{"formula": "bare Cu(111)", "case": "reaction RuO4 → RuO3* + O*, 0.88 nm² cell", "xc": "r2SCAN+rVV10", "dTS(Ru–O) of the bond cleaved in the reaction [Å]": 2.71, "lower limit of the transition-state imaginary frequency [cm⁻¹]": 47, "ΔE_ZPE of the transition state with respect to the isolated reactants [eV]": -0.06}
{"formula": "surface reaction CCH2CH2CH(O)CHC* + O* ⟶ CCH2CHCH(O)CHC* + OH* on the Ru(0001) slab", "xc": "r2SCAN+rVV10//rev-vdW-DF2", "remark": "the same calculation in rev-vdW-DF2 missed its lab check", "activation barrier with respect to the separately adsorbed reactants [eV]": 2.46}
{"formula": "CH2CCHC adsorbed on (100)-oriented CoSi with Co/Si termination after predeposition of 13.7 Si atoms/nm²", "case": "slab cell with a surface area of 1.17 nm²", "xc": "rev-vdW-DF2", "total net Bader charge summed over the adsorbate atoms [e]": -2.01, "change in work function due to adsorption [eV]": -0.21, "highest harmonic vibrational frequency of the adsorbate [cm⁻¹]": 3113}
{"formula": "F on O's site in a stack of monoclinic HfO2(001) between Ti3AlC(001) electrodes", "case": "site coordinated to 2 Hf and 1 Ti, 2.7 Å from the electrode's surface plane at interface 1, 7.5×10¹³ cm⁻²", "xc": "hybrid DFT (HSE06)", "remark": "one site in one model; the defect moves or rebonds away from this site; run without spin; only its sign was checked against measurements", "shift in electron barrier height (positive if the EWF increases) [eV]": 0.09}
{"formula": "ZrO2", "sg": "Pca21", "case": "interstitial K", "xc": "DD-RSH-CAM", "remark": "a lower state may be missing; the carriers may be the host's own; this method missed its lab check", "E(+/0) - E_VBM [eV]": 5.20, "E_CBM - E(+/0) [eV]": 1.27}
{"formula": "gallium zinc oxide (amorphous, 1 Ga per 5 Zn)", "case": "O atom (of a hydroxyl; neighbours Zn at 2.02 Å (which has 4 O), Zn at 2.11 Å (5 O), Zn at 2.12 Å (4 O); H at 0.968 Å; 0.97 Å from the defect) at interstitial H (charge +1; as a hydroxyl; nearest metals Zn at 2.3 Å, Zn at 2.4 Å, Zn at 2.5 Å, Zn at 2.7 Å and Zn at 2.7 Å)", "xc": "LAK on r2SCAN geometries", "remark": "such values missed their lab check; a learned potential made the glass; includes a lasting rearrangement of the glass", "¹⁷O quadrupole coupling constant (C_Q) [MHz]": -6.70, "electric-field-gradient (EFG) asymmetry η": 0.50}
{"formula": "clean TiN(100)", "case": "reaction ZnEt2 → C4H9Zn* + H* (by C-H scission, with the H going to the surface's N; ZnEt2 = diethylzinc), 1.16 nm² supercell, gas pressure 10 Pa", "xc": "transition-state theory on r2SCAN+rVV10", "remark": "this method missed its lab check on sticking probabilities; with estimated vibrations", "log10 of the prefactor of the reaction from the adsorbed state in s⁻¹ at 250 °C": 13.6, "log10 k_fwd (k_fwd in s⁻¹, adsorbed reactant) at 250 °C": 0.1}
{"formula": "clean ZrN(100) surface with an adsorbed Cu_5 cluster", "case": "most stable structure located, not reacted with the substrate", "xc": "DFT-PBEsol", "remark": "the same calculation in r2SCAN+rVV10 missed its lab check", "island binding energy per atom with respect to well-separated adatoms (> 0 if bound) [eV]": 0.85, "E_(N−1) + E1 − EN (adsorbed clusters and isolated adatom) [eV]": 1.51, "formation energy per atom with respect to bulk metal [eV]": 0.88, "cohesive energy per atom of the adsorbed cluster, including its bonding to the surface, vs. free atoms (positive = bound) [eV]": 3.20, "splitting energy into 3-atom + 2-atom adsorbed clusters [eV]": 1.67}
{"formula": "H-covered Si(001)-2×1", "case": "reaction BCl3(g) + H* → BCl2* + HCl(g) (exchange with a surface group; the two bonds swap partners) at a surface Ge atom next to Si, 2.36 nm² cell", "xc": "transition-state theory on RPBE//r2SCAN+rVV10", "remark": "not checked against measurements", "log10 of the reaction rate per free site in s⁻¹ from the gas at 1 Torr and 400 °C": -11.7, "log10 of the reaction rate per free site in s⁻¹ from the gas at 1 Torr and 600 °C": -8.4, "log10 of the reaction rate per free site in s⁻¹ from the gas at 1 Torr and 800 °C": -6.3, "log10 of the reaction rate per free site in s⁻¹ from the gas at 1 Torr and 1000 °C": -4.8}
{"formula": "gas-phase reaction GeF2(OH)⁻ → GeF(OH)⁻ + F", "xc": "ωB97M-V//ωB97X-D3(BJ)", "remark": "not checked against measurements", "energy change on dissociation at 0 K [eV]": 5.89}
{"formula": "clean RuO2(110) surface with an adsorbed Mo_4 cluster", "xc": "DFT-PBEsol", "remark": "the slab's magnetism may be an artefact; the same calculation in r2SCAN+rVV10 missed its lab check; reactions weren't searched for, so a lower one may exist", "energy of the surface-bond-breaking configuration relative to the lowest-energy intact configuration [eV]": -5.24}
{"formula": "tetragonal P42/nmc ZrO2 with Zn substituting 9.38% of the cation sites and charge-compensating vacancies on 4.69% of the O sites", "case": "fully relaxed Zr29Zn3O61 supercell, one special quasi-random structure", "xc": "r2SCAN+rVV10", "remark": "the tetragonal cell is distorted, and is tetragonal only on average", "mean Born effective charge on Zn atoms [e]": 2.32, "mean Born effective charge on Zr atoms [e]": 5.32, "mean Born effective charge on O atoms [e]": -2.64}
{"formula": "addition channel of the gas-phase WO2Cl2 + HI reaction leading to WO(OH)Cl2I", "xc": "transition-state theory with Eckart tunneling on r2SCAN-D4//ωB97X-D3(BJ)", "remark": "not checked against measurements; part of the path wasn't followed, so the barrier may be higher; may be far slower at low pressure", "log₁₀[k∞(100 °C)/(cm³ molec⁻¹ s⁻¹)]": -17.9, "log₁₀[k∞(200 °C)/(cm³ molec⁻¹ s⁻¹)]": -17.1, "log₁₀[k∞(300 °C)/(cm³ molec⁻¹ s⁻¹)]": -16.4, "log₁₀[k∞(400 °C)/(cm³ molec⁻¹ s⁻¹)]": -16.0}
{"formula": "surface reaction RhF6* + Zn* ⟶ RhF5* + ZnF* on the Rh(111) slab", "xc": "rev-vdW-DF2", "remark": "this method puts whole depositions too far uphill", "reaction energy with each species adsorbed separately [eV]": -1.78}
{"formula": "gas-phase dissociative ionization e⁻ + Hf(SiMe3)Cl3 → Hf(SiMe3)Cl2⁺ (rearranged) + Cl + 2 e⁻", "xc": "ωB97M-V//ωB97X-D3(BJ)", "remark": "not checked against measurements", "thermochemical reaction threshold ΔE(0 K) [eV]": 11.60}
{"formula": "(111) superlattice composed of the perovskites SrTiO3 and SrZrO3", "case": "period of 1 + 3 cation planes, relaxed to zero stress, P21/c, pseudocubic frame with a ≤ b ≤ c, mechanically clamped single-domain response at 0 K", "xc": "DFT-PBEsol", "remark": "not checked against measurements; omits the quantum motion that keeps real SrTiO3 non-polar", "min. principal dielectric constant (static)": 49.5, "second-largest principal static dielectric constant": 59.8, "largest principal zero-frequency dielectric constant": 63.8}
{"formula": "theta-aluminum(III) oxide", "sg": "C2/m, No. 12", "case": "Al vacancy, minimum-energy configuration at every charge state", "xc": "hybrid DFT (HSE06)", "remark": "a doubtful state; not checked against measurements", "E_f(strained) − E_f(unstrained) for q = -3 at EF = E_VBM, hydrostatic ΔV/V0 = -1.5% [meV]": -24, "E_f(strained) − E_f(unstrained) for q = -3 at EF = E_VBM, hydrostatic ΔV/V0 = +1.5% [meV]": 6, "change in defect formation energy at -2% biaxial strain in the (001) plane for charge state -3, with the Fermi level at the VBM [meV]": -536, "change in defect formation energy at +2% biaxial strain in the (001) plane for charge state -3, with the Fermi level at the VBM [meV]": 356, "formation energy relative to the unstrained crystal at -1% strain under [100] uniaxial stress, charge -3, Fermi energy at the valence band edge [meV]": 24, "formation energy relative to the unstrained crystal at +1% strain under [100] uniaxial stress, charge -3, Fermi energy at the valence band edge [meV]": -32}
{"formula": "aqueous Si-Si cleavage reaction between HF and the Si(SiH3)2F-SiH3 cluster model of silicon", "case": "1 M etchant, 3 more waters treated explicitly, associative channel", "xc": "ωB97M-V/SMD//B3LYP-D4", "remark": "this method missed its lab check; in ωB97M-V/SMD it lies below a neighboring minimum, so is no barrier from that side", "relative Gibbs energy of TS1 (Si-F bond forming and H transfer, 25 °C, separated reactants taken as zero) [kJ mol⁻¹]": 32.7}
{"formula": "hcp osmium", "case": "relaxed using the r2SCAN functional", "xc": "DFT-PBEsol", "ballistic conductance per unit area across the (0001) plane [×10¹⁵ S/m²]": 1.44, "ballistic conductance per unit area across the (10-10) plane [×10¹⁵ S/m²]": 1.13, "ballistic conductance per unit area across the (11-20) plane [×10¹⁵ S/m²]": 1.18, "ballistic conductance per unit area across the (10-11) plane [×10¹⁵ S/m²]": 1.34}
{"formula": "neutral Nb atom interacting with a neutral Os atom in vacuum", "case": "lowest state found, referenced to the free atoms", "xc": "scalar-relativistic ωB97M-V", "remark": "not checked against measurements; lacks spin-orbit coupling, which matters here", "interaction energy ΔE_int at 1.1 Å [eV]": 132.3, "interaction energy ΔE_int at 1.2 Å [eV]": 77.61, "interaction energy ΔE_int at 1.3 Å [eV]": 44.08, "interaction energy ΔE_int at 1.4 Å [eV]": 23.51, "interaction energy ΔE_int at 1.5 Å [eV]": 11.07, "interaction energy ΔE_int at 1.6 Å [eV]": 3.757}
{"formula": "H-passivated Si(001)-2×1", "case": "band of the scissor of BH2 bonded to Ge and Si (one mode per cell) at the reacting site after the step BH3(g) + H* → BH2* + H2(g) (at a surface Ge atom next to Si), 2.4 nm² per periodic cell", "xc": "DFT-PBEsol", "remark": "not checked against measurements; the product may have lower forms; rough, from few k-points", "total in-plane IR intensity per cell (both components added) [km/mol]": 150}
{"formula": "Ge_Ga defect in a free-standing GaSe monolayer", "xc": "dielectric-dependent range-separated hybrid r2SCAN", "preferred charge state when the Fermi level lies at the middle of the band gap [e]": 1, "stable charge state, max. [e]": 1, "minimum stable charge state [e]": -1}
{"formula": "low-density a-InGaZnO4 (ρ = 5.53 g/cm³)", "case": "O atom (of a hydroxyl; neighbours Zn at 2.09 Å (which has 4 O), Ga at 2.11 Å (5 O), In at 2.15 Å (5 O); H at 0.993 Å; 0.99 Å from the defect) at interstitial H (charge +1; as a hydroxyl; nearest metals Zn at 2.5 Å, In at 2.6 Å, Zn at 2.6 Å, Ga at 2.7 Å and Zn at 2.9 Å)", "xc": "DFT (r2SCAN)", "remark": "not checked against measurements; a learned potential made the glass; the structure isn't a minimum in HSE06; includes a lasting rearrangement of the glass; without the cell's charged background, about 0.2 eV higher per unit of positive charge; with the core hole its sign may differ", "initial-state contribution to the O 1s binding energy shift from the average over O atoms in the defect-free film [eV]": 0.96, "initial-state chemical shift of the O 1s XPS binding energy from the same atom's defect-free value [eV]": 1.11}
{"formula": "an isolated pair of neutral C and Al atoms", "case": "lowest electronic state found, relative to the separate atoms", "xc": "scalar-relativistic Hartree-Fock", "remark": "not checked against measurements", "interaction energy ΔE_int at 0.07 Å [eV]": 10154.9, "interaction energy ΔE_int at 0.1 Å [eV]": 6038.5, "interaction energy ΔE_int at 0.125 Å [eV]": 4241.9, "interaction energy ΔE_int at 0.15 Å [eV]": 3132.7, "interaction energy ΔE_int at 0.2 Å [eV]": 1903.8, "interaction energy ΔE_int at 0.25 Å [eV]": 1264.6}